compound; space group; case; functional; remark; result
the aqueous reaction H3PO4 + Si(OH)(NHSiH3)3 → SiH3(NH2) + Si(OH)(NHSiH3)2(OP(O)(OH)2); -; undissociated molecules at 1 mol/L in pure water, no explicit solvent; LC-ωPBE-D3(BJ)/SMD//B3LYP-D4; checked against only a few measurements; free-energy change ΔG from reactants to products at 25 °C -38.7 kJ/mol
bare Ir(111) surface; -; "S atom (in OS; bonded to O, and to 2 Ir of the surface) of reacted SOCl2 (split into OS (on Ir) and 2 × Cl (on Ir)), coverage 0.98 per nm²"; r2SCAN on r2SCAN+rVV10 geometries; other products may be lower; "Bader charge on S in the ground state 0.68 e; Q_Bader of S (final state, incl. core-hole charge) 0.36 e; extra electrons in the adsorbate's Bader volumes with the core hole relative to the ground state (overestimate of charge transfer) 1.04"
the reaction RhCl3* + AlCl2* → AlCl3* + RhCl2* on Al/Rh-terminated RhAl(110); -; -; harmonic transition-state theory on RPBE//rev-vdW-DF2; "the path may rise further; only an estimate, as no saddle converged"; "log10 of the forward reaction rate per site in s⁻¹ at unit coverages and 200 °C 7.8; log10 of the forward reaction rate per site in s⁻¹ at unit coverages and 300 °C 8.5; log10 of the forward reaction rate per site in s⁻¹ at unit coverages and 400 °C 9.0; log10 of the reverse rate coefficient in s⁻¹ per surface site at 300 °C, for unit coverages of the reacting species 1.8"
bare Ru(0001); -; "trihydrido(trimethylamine)aluminium adsorbed on a full inhibitor layer of aniline (bound by aniline → C6H6N* + ½ H2; 1.9 per nm²), 1.57 nm² cell"; rev-vdW-DF2//r2SCAN+rVV10; not checked against measurements; molecular E_ads, negative for exothermic adsorption -3.23 eV
solid Mo(C7H7O2)(allyl)(CO)2 (C7H7O2 has SMILES COC([O-])=C1C=CC=C1); -; molecular crystal, space group C2/c, 4 formula units per primitive cell; r2SCAN+rVV10//rev-vdW-DF2; the same calculation in rev-vdW-DF2 missed its lab check on differences between like compounds; "static sublimation energy without vibrational contributions 126.0 kJ/mol; sublimation enthalpy at 298 K, estimated as the static lattice energy magnitude minus 2RT 121.1 kJ/mol"
the gas-phase dissociative ionization e⁻ + Ta(NH2)3 → Ta(NH2)2⁺ + NH2 + 2 e⁻; -; -; B2GP-PLYP-D3(BJ)//ωB97X-D3(BJ); "not checked against measurements; a ground state's spin is unsure"; thermodynamic energy threshold E_thr at 0 K 10.72 eV
the reaction AlHF2* → AlF2* + H* on Mo(110); -; -; RPBE//rev-vdW-DF2; -; transition-state energy referenced to the vapor-phase reactant -1.86 eV
hydroxylated m-ZrO₂(1̄11), bridging OH coverage 4.5 nm⁻²; -; "reaction [C4H10O3P]H* + Ru(EtCp)2 → [C4H10O3P]Ru(EtCp)* + EtCpH (Ru(EtCp)2 = bis(ethylcyclopentadienyl)ruthenium) at a full inhibitor layer of butylphosphonic acid (bound by BuPO3H2 + OH* → PC4H10O3* + H2O; 4.5 per nm²), less one molecule per cell,, 1.33 nm² cell, gas at 10 Pa"; transition-state theory on r2SCAN+rVV10; "not checked against measurements; the reference layer relaxed to a lower form; with estimated vibrations"; "Arrhenius activation energy for product desorption into the gas phase at 250 °C 1.15 eV; log10(ν_des / s⁻¹) of the gaseous product at 250 °C 16.3; lg(k_des/s⁻¹) for gaseous product desorption, T = 250 °C 5.2"
amorphous oxide with a metal composition of In:Ga:Zn = 10:1:1; -; "O atom (bonded to 4 In; 2.87 Å from the defect) at an O vacancy holding one H (charge -1; as H on metal; the missing O was bonded to 3 In; nearest metals In at 2.1 Å, In at 2.2 Å, In at 2.3 Å, In at 2.6 Å and In at 3.6 Å)"; r²SCAN; "such values missed their lab check; a learned potential made the glass; it may ionize in a larger cell; metals trap two of the electrons, and in HSE06 such forms are almost never as stable as charge +1"; "C_Q(¹⁷O) 1.52 MHz; asymmetry parameter η of the electric field gradient tensor 0.40"
dried amorphous SiO2, with strained, exposed Si and 1.4 free OH per nm²; -; band of the umbrella of CH3 bonded to Si (3 modes per cell) at the reacting site after the step O-H* + SiMe3(NMe2) → O-SiMe3* + HNMe2, 1.5 nm² cell; rev-vdW-DF2; "not checked against measurements; one small patch, and a learned potential made the glass; the product may have lower forms"; infrared band strength per cell for out-of-plane polarisation 27 km/mol
H/Si(100)-(2×1) (1 ML, one H per dimer atom); -; "F atom (bonded to Si of the surface; one of 2 alike) of reacted SF6 (split into F4S (with no bond to the surface) and 2 × F (on Si)), coverage 0.85 per nm²"; PBEsol ΔSCF on r2SCAN+rVV10 geometries; "its lab check passed, but had no case like this; other products may be lower"; F 1s core-electron binding energy (CEBE) from the adsorbate-free substrate's vacuum level on a scale anchored to one measured line 690.65 eV
conversion of singlet distorted octahedral [NbOCl(OH)₂(H₂O)₂] to singlet trigonal bipyramidal [NbOCl(OH)₂(H₂O)] in aqueous solution; -; balanced by liquid water; r2SCAN-D4/SMD//B3LYP-D4 with no outer waters; not checked against measurements; ΔG° at 25 °C 19.3 kJ/mol
zirconium carbosulfide MAX phase; -; r2SCAN structure; HSE06 + Boltzmann transport with a constant mean free path; "the same calculation in r2SCAN missed its lab check; so anisotropic that a polycrystal's value can lie far from the mean"; "low-field ordinary Hall constant at 295 K for a field applied along the a direction (positive if hole-like) -22.2 ×10⁻¹⁰ m³/C; ordinary weak-field Hall coefficient at 295 K with the field along the c axis (negative for electron-like carriers) -9.03 ×10⁻¹⁰ m³/C; directional mean of the ordinary Hall coefficient for ω_cτ ≪ 1 at 295 K (R_H < 0 for electrons) -17.8 ×10⁻¹⁰ m³/C"
the gas-phase oxidative addition Rh(acac) + H2 → RhH2(acac); -; acac: acetylacetonate; PW6B95-D3(BJ)//ωB97X-D3(BJ); "the same calculation in ωB97M-V missed its lab check on activation energies; a ground state's spin is unsure; a lower saddle may exist"; enthalpy change at 298 K from the separated reactants to the singlet activated complex of step 2 of 2 -54.7 kJ/mol
Rh; Fm-3m; B step (close-packed, with a triangular microfacet) on the (111) surface, unreconstructed, one layer high, from the vicinal (553) surface with terraces 10.0 Å wide; LDA on rescaled PBEsol geometries; the same calculation in r2SCAN+rVV10 missed its lab check; "step formation energy E_step per unit cell along the step 557 meV; step formation energy β per unit length 209.6 meV/Å"
amorphous Ta2O5 with 4.7 OH per nm²; -; reaction Ru(PhEt)(Et-chd) → Ru(PhEt)* + Et-chd (Ru(PhEt)(Et-chd) = (1-ethyl-1,4-cyclohexadiene)(ethylbenzene)ruthenium), 1.27 nm² cell; r2SCAN+rVV10; "not checked against measurements; one patch of a glass that a learned potential made; the slab has a lower form"; "energy of the adsorbed products relative to the separated reactants 0.28 eV; overall reaction energy, separated reactants to separated products 0.76 eV; energy cost of desorbing the volatile by-product 0.48 eV"
CH₂NH₂* → CHNH₂* + H* on Co/Si-terminated CoSi₂(110); -; -; optB88-vdW//rev-vdW-DF2; not checked against measurements; reaction energy at infinite separation of the adsorbed species 0.42 eV
gas-phase ion-pair formation e⁻ + tBuNHNH2 → (CH3)2CNHNH2⁺ + CH3⁻ + e⁻; -; parent molecule: tert-butylhydrazine; ωB97M-V//ωB97X-D3(BJ); not checked against measurements; thermodynamic energy threshold E_thr at 0 K 8.44 eV
amorphous ternary oxide containing indium and zinc in a mole ratio of 1 to 3; -; "In atom (with a share of the trapped electrons; neighbours O at 2.08, 2.12, 2.22 and 2.33 Å; nearest metal In at 2.79 Å; 2.96 Å from the defect) at interstitial H (charge -1; as a hydroxyl; nearest metals Zn at 2.4 Å, Zn at 2.5 Å, Zn at 2.6 Å, Zn at 2.6 Å and Zn at 2.7 Å)"; r²SCAN; "a learned potential made the glass; it may ionize in a larger cell; metals trap two of the electrons, and in HSE06 such forms are almost never as stable as charge +1"; increase in s-electron count within the atomic sphere relative to the same atom without the defect 0.10
Cl⁺ fragment ion production via e⁻ + SOCl → SO + Cl⁺ + 2e⁻ in the gas phase; -; -; ωB97M-V//ωB97X-D3(BJ); not checked against measurements; thermodynamic energy threshold E_thr at 0 K 15.36 eV
a-Si₃N₄ slab terminated by NH₂ (4.3 nm⁻²) and NH (4.3 nm⁻²); -; "reaction N-H* + HfCp(NMe2)3 → N-Hf(C5H5)(NMe2)2* + HNMe2 (HfCp(NMe2)3 = (cyclopentadienyl)tris(dimethylamido)hafnium) at a full inhibitor layer of trichloro(propyl)silane (bound by Si(nPr)Cl3 + H* → SiC3H7Cl2* + HCl; 2.6 per nm²), less one molecule per cell,, 1.16 nm² cell, gas at 10 Pa"; transition-state theory on r2SCAN+rVV10; "not checked against measurements; its edge-sharing tetrahedra may be unusually reactive; one patch of a glass that a learned potential made; the slab has a lower form; with estimated vibrations"; "log10 of the site-normalised net rate (s⁻¹) at 150 °C, parallel reactions not considered -20.5; log10 of the site-normalised net rate (s⁻¹) at 250 °C, parallel reactions not considered -17.9; log10 of the site-normalised net rate (s⁻¹) at 350 °C, parallel reactions not considered -16.1"
SiF adsorbed on Ru/Si-terminated CsCl-type RuSi(110); -; 0.97 nm² cell; rev-vdW-DF2; lies above a mixture of thinner and denser layers in rev-vdW-DF2; "work function at an adsorbate density of 6.2 nm⁻² 6.28 eV; average Bader charge per adsorbate at a coverage of 6.2 nm⁻² 0.21 e"
gas-phase reaction GeMe3(SiCl3) → GeMe3 + SiCl3; -; -; r2SCAN-D4//PBE0-D3(BJ); -; DH_298 (bond dissociation enthalpy) 300.7 kJ/mol
amorphous WO₃, OH coverage 4.1 nm⁻² (native WOx model); -; "MoO2Cl2 adsorbed on a full inhibitor layer of acetic acid (bound by AcOH + OH* → C2H3O2* + H2O; 3.4 per nm²), less one molecule per cell,, 1.46 nm² cell, gas at 10 Pa"; transition-state theory on ωB97M-V//r2SCAN+rVV10; "not checked against measurements; one patch of a glass that a learned potential made; with estimated vibrations"; common logarithm of the fraction of sites occupied by the intact molecule at equilibrium at 400 °C, disregarding reactions -7.3
reaction Ti(N(CH3)2)2Cl* → Ti(N(CH3)2)Cl* + N(CH3)2* on Si-terminated C54-TiSi2(111); -; -; r2SCAN+rVV10//rev-vdW-DF2; this method puts whole depositions too far uphill; reaction energy at infinite separation of the adsorbed species -0.27 eV
amorphous InGaZnO4; -; "Zn atom (bonded to 4 O; 3.73 Å from the defect) at interstitial H (charge -1; as a hydroxyl; nearest metals Zn at 2.4 Å, Zn at 2.4 Å, Zn at 2.5 Å, In at 2.7 Å and Ga at 2.8 Å)"; r²SCAN; "such values missed their lab check; a learned potential made the glass; metals trap two of the electrons, and in HSE06 such forms are almost never as stable as charge +1; includes a lasting rearrangement of the glass"; "⁶⁷Zn NQCC (C_Q) 23.1 MHz; asymmetry parameter η of the electric field gradient tensor 0.82"
2H-MoTe2; P63/mmc; O on Te's site, with the pure elements as reservoirs; rev-vdW-DF2 with HSE06 band edges; not checked against measurements; "energy of defect formation with the Fermi level at the gap centre -1.64 eV; thermodynamically stable charge state at E_F = E_VBM + E_g/2 0.00 e"
wurtzite Al₀.₆₇Sc₀.₃₃N alloyed with Mg at 2.08% of the metal sites and O at 2.08% of the non-metal sites; -; stress-free, one quasi-random Al31Sc16MgN47O cell; r2SCAN+rVV10; this method missed its lab check; thickness-extensional coupling factor squared, k_t² 23.4 %
an isolated pair of neutral B and Ba atoms; -; lowest electronic state found, classical scattering by the repulsive part of the potential, by centre-of-mass energy; scalar-relativistic r2SCAN; not checked against measurements; "cross section for momentum transfer at an energy of 100 eV 3.00 Å²; cross section for momentum transfer at an energy of 300 eV 1.62 Å²; cross section for momentum transfer at an energy of 1000 eV 0.735 Å²; cross section for momentum transfer at an energy of 3000 eV 0.309 Å²"
amorphous In-Ga-Zn oxide (In:Ga:Zn = 4:2:3); -; "O atom (of a hydroxyl; neighbours Zn at 2.02 Å (which has 4 O), In at 2.21 Å (6 O), Zn at 2.26 Å (5 O); H at 0.970 Å; 0.97 Å from the defect) at interstitial H (charge +1; as a hydroxyl; nearest metals Zn at 2.5 Å, Zn at 2.7 Å, Zn at 2.8 Å, In at 2.9 Å and Ga at 3.6 Å)"; HSE06 on r2SCAN geometries; "such values missed their lab check; a learned potential made the glass"; "C_Q(¹⁷O) -6.63 MHz; asymmetry parameter η of the electric field gradient tensor 0.51"
reaction [Ir(H₂O)₆]³⁺ + NH₃ ⇌ [Ir(NH₃)(H₂O)₅]³⁺ + H₂O in aqueous solution; -; -; r2SCAN-D4/SMD//B3LYP-D4 with 12 explicit outer waters; "the same calculation in ωB97M-V/SMD missed its lab check; the method's mean absolute error on like measurements is 1.9 log units"; log10 of the complex formation constant at 25 °C 11.9
ordered Hf₀.₅Zr₀.₅O₂; Pc; defect pair of substitutional W on the Hf site and substitutional N on the O site, polar orthorhombic phase, Hf and Zr in alternate (001) planes, charge +1, on the O site with 2 Hf at 2.04 to 2.13 Å and 1 Zr at 2.17 Å; r²SCAN; such values missed their lab check, which had only other elements; "initial-state shift in Zr 3d core-electron binding energy (ΔCEBE) from its perfect-crystal value, for a single atom 3.0 Å from the defect center 0.14 eV; initial-state shift in Zr 3d core-electron binding energy (ΔCEBE) from its perfect-crystal value, for a single atom 3.5 Å from the defect center 0.32 eV"